Formula, Space group, Case, Functional, Remark, Result
Ti5Si3, "P63/mcm, no. 193", "solute Mg atoms, chemical potentials bounded by the elemental phases or spontaneous vacancy formation, competing compounds not considered", optB86b-vdW on r2SCAN geometries, the same calculation in r2SCAN missed its lab check; this route is in doubt, "Ti-rich equilibrium activation enthalpy of diffusion via V_Ti, with its most stable site as the zero of energy 5.42 eV; activation energy for Ti-vacancy-mediated diffusion at equilibrium under Si-rich conditions, referenced to the most stable site 4.18 eV"
monoclinic ZrO2, "P21/c, no. 14", "Si–C defect pair (Si_Zr–C_O), charge -1, spin 1/2, on the O site with 4 Zr at a mean 2.21 Å, about C1 symmetry, nucleus: Zr with 6 O at 2.04 to 2.30 Å and 1 C at 2.38 Å, 2.38 Å from the atom with the most spin", r2SCAN on HSE06 geometries, this charge is never the stable one; the isotropic part lacks core polarization; in a test radical the isotropic part was over 25% off the all-electron value, ⁹¹Zr anisotropic hyperfine coupling constant b (A∥ = a + 2b) -10.9 MHz
individual Bi atom on the (100) surface of Al, -, -, r2SCAN+rVV10, -, "d_min(adatom–Al) at the saddle point of the lowest-energy hopping path 2.68 angstrom; saddle-point height over the outermost atom of the clean surface, lowest-energy hopping path 2.07 angstrom; abs(ms) of the adatom from Hirshfeld partitioning, saddle point of the lowest-barrier hop 0.00 μ_B"
amorphous oxide of In and Zn in the atomic ratio 5:1, -, "Zn atom (bonded to 4 O; 3.56 Å from the defect) at an O vacancy holding one H (charge +1; as H on metal; the missing O was bonded to 4 In; nearest metals In at 2.0 Å, In at 2.4 Å, In at 2.4 Å, In at 2.9 Å and In at 3.4 Å)", LAK on r2SCAN geometries, such values missed their lab check; a learned potential made the glass, ⁶⁷Zn C_Q 12.0 MHz
gas-phase silylation Rh(hfac)(CO)2 + SiH2Cl2 → Rh(SiHCl2)(CO)2 + Hhfac, -, "Hhfac: hexafluoroacetylacetone (enol), hfac: hexafluoroacetylacetonate", transition-state theory with Eckart tunneling on PBE0-D3(BJ)//ωB97X-D3(BJ), not checked against measurements, log₁₀ of the rate coefficient in cm³ molecule⁻¹ s⁻¹ at 100 °C in the high-pressure limit -27.1; log₁₀ of the rate coefficient in cm³ molecule⁻¹ s⁻¹ at 200 °C in the high-pressure limit -24.5; log₁₀ of the rate coefficient in cm³ molecule⁻¹ s⁻¹ at 300 °C in the high-pressure limit -22.8; log₁₀ of the rate coefficient in cm³ molecule⁻¹ s⁻¹ at 400 °C in the high-pressure limit -21.6
Ru, "P63/mmc, no. 194", "pair of substitutional Al and P atoms on the Ru sublattice, 96-atom host supercell", r2SCAN, -, Al–P interatomic distance (most energetically favourable geometry identified) 2.90 angstrom
a free-standing (101) film of 6 cation layers cut from anatase (I41/amd) TiO2, -, "2×1 cell, bare, doped with 2 La for Ti and 1 O vacancy per 39 Å² cell, dopants in the outermost cation layer", PBEsol on r2SCAN+rVV10 geometries, the same calculation in r2SCAN+rVV10 missed its lab check, energy change on moving La from the middle of the film to the given site (negative if favorable) -0.125 eV per La
cubic Y2O3, -, "O interstitial, total magnetic moment 0 μB for q = +2 and 1 μB for q = +1", DD-r2SCAN, -, generalised configuration coordinate offset ΔQ between the +2 and +1 charge states 7.50 amu^½ Å; maximum atomic displacement between charge states +2 and +1 1.22 angstrom
reaction NiCl2* + H* → NiCl* + HCl* on Ni-terminated δ-Ni2Si(100) (axes b < a < c) precovered with 11.5 H per nm², -, simulation cell of 1.05 nm² in the surface plane, RPBE//rev-vdW-DF2, this method puts whole depositions too far uphill; an adsorbed state may be short-lived, "energy change of the surface reaction, each species adsorbed on its own -0.24 eV"
substitutional C on an Hf site near the amorphous HfO2/amorphous SiO2 interface, -, "a-SiO2 side, 0.1 Å from interface 2, site with 7 O nearest neighbors", HSE06, one site in one model; a metastable level; includes a wider rearrangement of the stack; involves a charge at which the stack's own anions bond to each other; not converged with the cell's size; its depth differs with its charge; this method missed its lab check; includes rebonding, mass-weighted structural difference between the equilibrium geometries in charge states +2 and +1 33.4 amu^½ Å
CoAl, "Pm-3m, no. 221", "isotropic in-plane tensile strain, (100) orientation, out-of-plane lattice spacing optimized", RPBE, past the first instability in r2SCAN, in-plane Cauchy stress (σ1 + σ2)/2 under 6% biaxial strain 15.4 GPa; in-plane Cauchy stress (σ1 + σ2)/2 under 8% biaxial strain 19.1 GPa; in-plane Cauchy stress (σ1 + σ2)/2 under 10% biaxial strain 22.2 GPa; in-plane Cauchy stress (σ1 + σ2)/2 under 12% biaxial strain 24.7 GPa; in-plane Cauchy stress (σ1 + σ2)/2 under 14% biaxial strain 26.4 GPa; in-plane Cauchy stress (σ1 + σ2)/2 under 16% biaxial strain 27.5 GPa
gaseous Ti(SH)2, -, name: bis(sulfanyl)titanium, G0W0@ωB97X-D3(BJ)//ωB97X-D3(BJ), not checked against measurements, "BE of occupied level 7 (levels counted from the highest, degeneracies grouped) 11.2 eV; BE of occupied level 8 (levels counted from the highest, degeneracies grouped) 13.7 eV; BE of occupied level 9 (levels counted from the highest, degeneracies grouped) 21.6 eV"
dissociation of adsorbed AlH3Cl into adsorbed AlH2Cl and H on the Al/Ru-terminated RuAl(110) surface, -, -, optB88-vdW//rev-vdW-DF2, this method puts whole depositions too far uphill, "energy change of the surface reaction, each species adsorbed on its own -1.06 eV"
ordered Hf0.5Zr0.5O2, "Pc, no. 7", "H–F defect pair (H_i–F_O), O site, 1 Hf + 2 Zr neighbours at a mean 2.11 Å, net moment 1 μB at charge -1 and 0 μB at charge -2", DD-r2SCAN, one charge is never the lowest (negative U); the host also self-traps holes; such values missed their lab check, vertical emission energy for radiative capture of a hole by the defect in charge state -2 4.08 eV
wurtzite AlN, P63mc, "Sc on Al's site next to a vacancy of Al, net spin 2 μB at charge -1 and 1 μB at charge -2", HISS, such values missed their lab check, "vertical optical emission energy, conduction band to defect, charge -1 before capture 2.80 eV; vertical photoionization energy for electron emission from charge state -2 4.60 eV; vertical emission energy for radiative capture of a hole by the defect in charge state -2 2.01 eV; vertical photoionisation energy for hole release from charge state -1 3.81 eV"
alpha-Al2O3, "R-3c, no. 167", "O–Si defect pair (O_i–Si_Al), charge +1, C1 symmetry, local vibrational mode: the highest of 2, an asymmetric O-O-Si stretch", PBEsol at r2SCAN's lattice, "its lab check passed, but had no case like this", harmonic frequency 1104 cm-1
Ge(001)-(2×1) slab with the remaining surface sites passivated by hydrogen, -, "gain peak (mostly the symmetric Ge-H stretch of GeH3 bonded to Ge) in the infrared difference spectrum (after less before, reacting groups only, field normal to the surface, 20 cm-1 line width) of the step Ge2H6(g) → GeH3* + GeH3* (at the two atoms of one dimer (bare Ge and bare Ge)), lateral cell size 2.6 nm²", r2SCAN+rVV10, not checked against measurements; the product may have lower forms, "IR band strength gained per cell, quoted for a single line with the same peak height 60 km/mol"
atomic Si adsorbed on Si-terminated NbSi2(10-12) precovered with 3.9 N per nm², -, simulation cell of 1.53 nm² in the surface plane, rev-vdW-DF2, the surface itself rearranges; the layer rearranges into a lower form than its reference; the search may have missed a lower arrangement of the layer, net adsorbate charge (Bader partitioning of the electron density) -0.03 e; Δφ on adsorption -0.05 eV; wavenumber of the stiffest harmonic adsorbate mode 303 cm-1
Al3O3N (amorphous), -, "one N2 molecule, at one cell's bottleneck, in a ring of 6 Al and 6 O atoms, centred 0.77 Å from the nearest atom of the undisturbed glass, closest contact N to Al 1.92 Å", transition-state theory on r2SCAN+rVV10, "not checked against measurements; a learned potential made the glass; bonds of the glass change; for the intact gas, which may also react with the glass; a lower path may be missing; uncertain by an order of magnitude or more; a real film may be far more permeable", log10 of that cell's dilute-gas permeability in mol/(m s Pa) at 25 °C -98.5; log10 of that cell's dilute-gas permeability in mol/(m s Pa) at 200 °C -67.9; log10 of that cell's dilute-gas permeability in mol/(m s Pa) at 400 °C -52.4
A-type La2O3, -, "O interstitial, overall spin moment 0 μB when the defect charge is 0, 1 μB when it is -1, metastable arrangement when it is 0", r2SCAN, "one charge is never the lowest (negative U); one vibration describes it poorly; the host also self-traps holes; such barriers missed their lab check, and real ones can be far lower", "classical h⁺ capture barrier (CCD curve crossing, q_initial = -1) 0.22 eV"
amorphous phase of In-Ga-Zn-O with 1:2:1 cation stoichiometry, -, "O atom (bonded to 1 In and 2 Ga; 3.39 Å from the defect) at interstitial H (charge -1; as H on metal; nearest metals In at 1.7 Å, Ga at 2.5 Å, Ga at 3.1 Å, Ga at 3.1 Å and In at 3.2 Å)", r2SCAN, "not checked against measurements; a learned potential made the glass; usually not the lowest form at this charge; without the cell's charged background, about 0.2 eV higher per unit of positive charge; with the core hole its sign may differ", initial-state ΔBE(O 1s) vs. the O mean in the defect-free film 0.54 eV; initial-state chemical shift of the O 1s XPS binding energy from the same atom's defect-free value -0.03 eV
uncovered TiN(100) substrate, -, "one impact of a neutral 25 eV F atom, 0° (normal) incidence, 1.08 Å from N at the surface top and 1.12 Å from Ti 0.2 Å below the top, 0 K, depth below the topmost host atom, negative for positions above it", r2SCAN molecular dynamics, "one trajectory, not a mean", kinetic energy of the target slab 29.6 fs into the simulation 14.85 eV; kinetic energy of the target slab 47.2 fs into the simulation 8.14 eV; kinetic energy of the target slab 118.1 fs into the simulation 10.24 eV; kinetic energy of the target slab 197.5 fs into the simulation 8.24 eV; kinetic energy of the target slab 291.1 fs into the simulation 10.81 eV; kinetic energy of the target slab 399.5 fs into the simulation 7.60 eV
rutile SnO2, -, "substitutional Cr impurity at the Sn site, charge 0, spin 1, about D2h symmetry, nucleus: Sn with 6 O at 2.05 to 2.11 Å, 3.68 Å from the atom with the most spin, mean of 4 alike", r2SCAN on HSE06 geometries, the isotropic part lacks core polarization, isotropic component of the tin-119 hyperfine tensor -44.1 MHz; axial component b of the tin-119 hyperfine tensor (A∥ = A_iso + 2b) -2.12 MHz
gaseous InMe(iPr), -, name: isopropyl(methyl)indium, binary-encounter-Bethe (BEB) theory on G0W0 levels//ωB97X-D3(BJ), not checked against measurements, Maxwell-averaged electron ionisation rate coefficient ⟨σv⟩ at Te = 2 eV 1.1e-15 m³/s; Maxwell-averaged electron ionisation rate coefficient ⟨σv⟩ at Te = 3 eV 5.9e-15 m³/s; Maxwell-averaged electron ionisation rate coefficient ⟨σv⟩ at Te = 5 eV 3e-14 m³/s; Maxwell-averaged electron ionisation rate coefficient ⟨σv⟩ at Te = 10 eV 1.4e-13 m³/s